Computed values

compound  space group  system  functional  remark  density of electronic states g(E) within roughly 0.4 eV on either side of the Fermi level [states/eV per atom]
RuNi₃Ge₂  Pmc2₁  -  r2SCAN  -  0.623
ordered PtSe₁.₅Te₀.₅  Pm  neutral platinum vacancy (V_Pt) (next to 4 Se and 2 Te), supercell of 24 atoms  rVV10  doubtful: the cell, or its vacuum, may be too small for this result  0.407